Computed values

r2SCAN + T-matrix and Boltzmann transport gives a F-for-O substitution (F_O) in bixbyite indium oxide (Ia-3) (charge +1, no free-carrier scattering, 1e20 defects/cm³) (remark: this method missed its lab check on dopants that give free carriers; the defect's scattering is probably a little low; the change in the bonds probably reaches beyond the atoms calculated) an average defect scattering rate of 0.5 THz phonons from the force-constant difference alone of 0.0036 ns⁻¹, an average defect scattering rate of 1 THz phonons from the force-constant difference alone of 0.068 ns⁻¹, an average defect scattering rate of 1.5 THz phonons from the force-constant difference alone of 0.41 ns⁻¹, an average defect scattering rate of 2 THz phonons from the force-constant difference alone of 1.6 ns⁻¹, an average defect scattering rate of 3 THz phonons from the force-constant difference alone of 11 ns⁻¹ and an average defect scattering rate of 4 THz phonons from the force-constant difference alone of 16 ns⁻¹. PBEsol (partly with r2SCAN force constants) + T-matrix and Boltzmann transport predicts that Sb on Ga's site in zinc-blende GaAs (F-43m) (charge +1, 1 unpaired electron, no free-carrier scattering, 1e20 defects/cm³) (remark: the same calculation in r2SCAN missed its lab check on dopants that give free carriers; the defect's scattering is probably a little low; leaves out scattering by the defect's spin or reorientation; from a small supercell, whose images affect the defect strongly) has an average defect scattering rate of 0.5 THz phonons from the force-constant difference alone of 0.18 ns⁻¹, an average defect scattering rate of 1 THz phonons from the force-constant difference alone of 5.6 ns⁻¹, an average defect scattering rate of 1.5 THz phonons from the force-constant difference alone of 120 ns⁻¹, an average defect scattering rate of 2 THz phonons from the force-constant difference alone of 59 ns⁻¹, an average defect scattering rate of 3 THz phonons from the force-constant difference alone of 34 ns⁻¹ and an average defect scattering rate of 4 THz phonons from the force-constant difference alone of 6.7 ns⁻¹. r2SCAN + T-matrix and Boltzmann transport predicts that a Fe interstitial (Feᵢ) in Si (silicon) (charge +1, 3 unpaired electrons, no free-carrier scattering, 1e20 defects/cm³) (remark: this method missed its lab check on dopants that give free carriers; leaves out scattering by the defect's spin or reorientation; rough, as its electronic state depends on the k-points) has an average defect scattering rate of 1 THz phonons from the force-constant difference alone of 0.012 ns⁻¹, an average defect scattering rate of 1.5 THz phonons from the force-constant difference alone of 0.073 ns⁻¹, an average defect scattering rate of 2 THz phonons from the force-constant difference alone of 0.30 ns⁻¹, an average defect scattering rate of 3 THz phonons from the force-constant difference alone of 15 ns⁻¹, an average defect scattering rate of 4 THz phonons from the force-constant difference alone of 70 ns⁻¹ and an average defect scattering rate of 6 THz phonons from the force-constant difference alone of 43 ns⁻¹. HSE06 (partly with r2SCAN force constants) + T-matrix and Boltzmann transport predicts that a Hf-for-Zn substitution (Hf_Zn) in ZnO (zinc oxide) (charge +2, no free-carrier scattering, 1e20 defects/cm³) (remark: the same calculation in r2SCAN missed its lab check on dopants that give free carriers; the defect's scattering is probably a little low; the change in the bonds probably reaches beyond the atoms calculated) has an average defect scattering rate of 1.5 THz phonons from the force-constant difference alone of 22 ns⁻¹, an average defect scattering rate of 2 THz phonons from the force-constant difference alone of 59 ns⁻¹, an average defect scattering rate of 3 THz phonons from the force-constant difference alone of 37 ns⁻¹ and an average defect scattering rate of 4 THz phonons from the force-constant difference alone of 38 ns⁻¹. r2SCAN + T-matrix and Boltzmann transport predicts that a Cl-for-As substitution (Cl_As) in AlAs (aluminum arsenide) (charge +2, no free-carrier scattering, 1e20 defects/cm³) (remark: this method missed its lab check on dopants that give free carriers; the defect's scattering is probably a little low; rough, as an atom is too loosely held to be harmonic) has an average defect scattering rate of 0.5 THz phonons from the force-constant difference alone of 14 ns⁻¹, an average defect scattering rate of 1 THz phonons from the force-constant difference alone of 17 ns⁻¹, an average defect scattering rate of 1.5 THz phonons from the force-constant difference alone of 22 ns⁻¹, an average defect scattering rate of 2 THz phonons from the force-constant difference alone of 10 ns⁻¹, an average defect scattering rate of 3 THz phonons from the force-constant difference alone of 36 ns⁻¹ and an average defect scattering rate of 4 THz phonons from the force-constant difference alone of 33 ns⁻¹. HSE06 (partly with r2SCAN force constants) + T-matrix and Boltzmann transport gives a Zn interstitial (Znᵢ) in zinc-blende Ge₀.₅Si₀.₅ (ordered model, neutral, 1e20 defects/cm³) (remark: the same calculation in r2SCAN missed its lab check; from a small supercell, whose images affect the defect strongly; the real, disordered material conducts heat much less well) an average defect scattering rate of 0.5 THz phonons from the force-constant difference alone of 0.0093 ns⁻¹, an average defect scattering rate of 1 THz phonons from the force-constant difference alone of 0.15 ns⁻¹, an average defect scattering rate of 1.5 THz phonons from the force-constant difference alone of 0.83 ns⁻¹, an average defect scattering rate of 2 THz phonons from the force-constant difference alone of 4.4 ns⁻¹, an average defect scattering rate of 3 THz phonons from the force-constant difference alone of 42 ns⁻¹ and an average defect scattering rate of 4 THz phonons from the force-constant difference alone of 32 ns⁻¹. r2SCAN + T-matrix and Boltzmann transport gives Pt at a substitutional site (Pt_C) in diamond (carbon) (charge +2, no free-carrier scattering, 1e20 defects/cm³) (remark: this method missed its lab check on dopants that give free carriers) an average defect scattering rate of 4 THz phonons from the force-constant difference alone of 0.15 ns⁻¹, an average defect scattering rate of 6 THz phonons from the force-constant difference alone of 0.82 ns⁻¹, an average defect scattering rate of 8 THz phonons from the force-constant difference alone of 2.9 ns⁻¹, an average defect scattering rate of 12 THz phonons from the force-constant difference alone of 33 ns⁻¹, an average defect scattering rate of 16 THz phonons from the force-constant difference alone of 170 ns⁻¹ and an average defect scattering rate of 24 THz phonons from the force-constant difference alone of 98 ns⁻¹. HSE06 (partly with r2SCAN force constants) + T-matrix and Boltzmann transport predicts that a H interstitial (Hᵢ) in alpha-gallium oxide (R-3c) (charge +1, no free-carrier scattering, 1e20 defects/cm³) (remark: the same calculation in r2SCAN missed its lab check on dopants that give free carriers; the defect's scattering is probably a little low) has an average defect scattering rate of 1.5 THz phonons from the force-constant difference alone of 0.74 ns⁻¹, an average defect scattering rate of 2 THz phonons from the force-constant difference alone of 2.8 ns⁻¹, an average defect scattering rate of 3 THz phonons from the force-constant difference alone of 30 ns⁻¹, an average defect scattering rate of 4 THz phonons from the force-constant difference alone of 48 ns⁻¹, an average defect scattering rate of 6 THz phonons from the force-constant difference alone of 41 ns⁻¹ and an average defect scattering rate of 8 THz phonons from the force-constant difference alone of 82 ns⁻¹.